Simulation summary

- Y4CTe2 [C2/m]: r2SCAN+rVV10 DOS at the Fermi level (SOC included) 0.29 per eV per atom
- hexagonal RhCa3Ba [P63/mmc]: r2SCAN electric field gradient Vzz at Ba -0.15 ×10²¹ V/m², EFG asymmetry parameter η at the Ba site 0.00, absolute value of the nuclear quadrupole coupling constant of barium 0.873 MHz, highest Ba NQR frequency 0.437 MHz, electric field gradient Vzz at Ca -2.06 ×10²¹ V/m², EFG asymmetry parameter η at the Ca site 0.68
- hexagonal GaFeDy3S7 [P63]: HSE06 (remark: 4f levels left out) computed band gap 2.49 eV
- CuC2NH2Br [P-1]: HSE06 with spin–orbit coupling S (undoped, highest-σ direction, 900 K) 892 μV/K, undoped Seebeck coefficient along the second-best conducting direction at 900 K -1132 μV/K, 900 K undoped thermopower along the axis of third-highest σ -442 μV/K
- orthorhombic WO3 [Pbcn], vacancy on the W sublattice (V_W), at the defect's most favorable μ limit: r2SCAN with HSE06 band edges (remark: further charges may be stable) defect formation enthalpy with the Fermi energy at midgap 7.58 eV
- orthorhombic AuPd2Ti2 [Cmcm], 197Au Mössbauer spectrum: r2SCAN Mössbauer quadrupole splitting of gold -1.52 mm/s, electric field gradient Vzz at Au -14.3 ×10²¹ V/m², EFG asymmetry parameter η at the Au site 0.10
- Mn2Ni9Te [P4/mmm]: r2SCAN with spin–orbit coupling magnetocrystalline anisotropy K 0.032 MJ/m³, magnetic anisotropy energy (MAE) 0.0028 meV per magnetic atom
- GaSnIrS2 [Cm]: HSE06 computed energy gap including spin-orbit interaction 1.36 eV, computed minimum direct band gap with spin-orbit coupling 1.40 eV
- orthorhombic Ir2FeCa2 [Immm]: r2SCAN electric field gradient Vzz at Ir -20.3 ×10²¹ V/m², EFG asymmetry parameter η at the Ir site 0.90, absolute value of the nuclear quadrupole coupling constant of iridium 400 MHz, highest Ir NQR frequency 226 MHz
- Ca2MnN2 [C2/m]: r2SCAN spin-wave velocity along the fastest direction 36 km s⁻¹
- ScSi/InGaAs2(001) interface: r2SCAN interfacial energy -0.65 J/m^2
- rhombohedral Hg5Te4Se [R3m], p-type transport: HSE06 with spin–orbit coupling maximum S²σ/τ at 300 K 2.9 ×10¹⁰ W/(m K² s), maximum S²σ/τ at 600 K 9.1 ×10¹⁰ W/(m K² s)
- triclinic KF5 [P-1]: r2SCAN first-order pressure coefficient of the electronic gap -162 meV/GPa, computed hydrostatic deformation potential of the gap (dE_g/dlnV) 1.42 eV, computed aV (lowest direct gap) 1.59 eV, inverse volume compressibility 8.8 GPa
- rhombohedral GaCdSbTe [R3m]: r2SCAN+rVV10 root mean square atomic displacement (Te, ∥ c, 298 K) 0.118 Å, u_rms,⊥c(Te, 298 K) 0.137 Å
- cubic PtYRa2O6 [Fm-3m]: HSE06 computed band gap 0.55 eV
- tetragonal Ga4AuAg4 [I4/mmm], 197Au Mössbauer spectrum: r2SCAN Mössbauer quadrupole splitting of gold -0.64 mm/s, electric field gradient Vzz at Au -6.07 ×10²¹ V/m², EFG asymmetry parameter η at the Au site 0.00
- cubic Ga4Pt4Ca3 [I-43m]: r2SCAN electric field gradient Vzz at Pt -2.98 ×10²¹ V/m², EFG asymmetry parameter η at the Pt site 0.00
- tetragonal In3Ru [P42/mnm]: r2SCAN polaron-renormalized electron effective mass 0.87 m₀, hole polaron effective mass 0.37 m₀
- triclinic OsSi4As4 [P1]: r2SCAN electric field gradient Vzz at Os -4.10 ×10²¹ V/m², EFG asymmetry parameter η at the Os site 0.75, absolute value of the nuclear quadrupole coupling constant of osmium 85.4 MHz, highest Os NQR frequency 46.5 MHz
- hexagonal ScYO3 [P63cm], Sc self-interstitial (Sc_i), at the defect's most favorable μ limit: r2SCAN with HSE06 band edges formation energy at the VBM for charge state +1 -1.06 eV
- triclinic Mn3ZnO10 [P-1]: r2SCAN+U+rVV10 maximum sphere-projected spin moment 2.65 Bohr magnetons
- monoclinic Pt2IrLa6N [P21/c], 193Ir Mössbauer spectrum: r2SCAN Mössbauer quadrupole splitting of iridium 1.17 mm/s, electric field gradient Vzz at Ir 6.96 ×10²¹ V/m², EFG asymmetry parameter η at the Ir site 0.76
- monoclinic Pt4Fe3Ta2 [C2/m]: r2SCAN with spin–orbit coupling local orbital moment on Ta with [0.84 0 1] as the spin quantisation axis -0.018 Bohr magnetons, local orbital moment on Ta with [1 0 −0.86] as the spin quantisation axis -0.012 Bohr magnetons
- Y2ScAl2 [Immm]: r2SCAN electric field gradient Vzz at Al -1.45 ×10²¹ V/m², EFG asymmetry parameter η at the Al site 0.16, absolute value of the nuclear quadrupole coupling constant of aluminum 5.14 MHz, highest Al NQR frequency 1.53 MHz
- monoclinic Zn2Au2Pd3 [C2/m]: r2SCAN electric field gradient Vzz at Au 11.7 ×10²¹ V/m², EFG asymmetry parameter η at the Au site 0.13, absolute value of the nuclear quadrupole coupling constant of gold 154 MHz, highest Au NQR frequency 77.4 MHz
- Na2Ba4Tc2O11 [Amm2]: r2SCAN shifted to the HSE06 gap direct absorption coefficient at 589 nm 5.2 per μm, photovoltaic efficiency limit of a 0.5 μm film from direct optical transitions 19.0 %
- ZrHfO4 [P-1], Gd substituting for Zr (Gd_Zr), at the defect's most favorable μ limit: r2SCAN with HSE06 band edges defect formation enthalpy with the Fermi energy at midgap 0.16 eV
- Ta2RhAu [P4/mmm]: r2SCAN absolute value of the nuclear quadrupole coupling constant of gold 320 MHz, highest Au NQR frequency 160 MHz
- cubic Hg3MgSe4 [P-43m], Hg self-interstitial (Hg_i), at the defect's most favorable μ limit: r2SCAN+rVV10 with HSE06 band edges (remark: further charges may be stable) defect formation enthalpy with the Fermi energy at midgap 0.05 eV
- tetragonal GaIrNiTa [I-4m2], 193Ir Mössbauer spectrum: r2SCAN Mössbauer quadrupole splitting of iridium -0.71 mm/s, electric field gradient Vzz at Ir -4.63 ×10²¹ V/m², EFG asymmetry parameter η at the Ir site 0.00
- monoclinic AuPd4Se [C2/c], 197Au Mössbauer spectrum: r2SCAN Mössbauer quadrupole splitting of gold 0.35 mm/s, electric field gradient Vzz at Au 3.22 ×10²¹ V/m², EFG asymmetry parameter η at the Au site 0.40
- Pa-3 RuSe2(100) on Pna21 BiInO3(110): r2SCAN+rVV10 with HSE06 band edges conduction band offset ΔEc (positive if lower in the substrate) -1.57 eV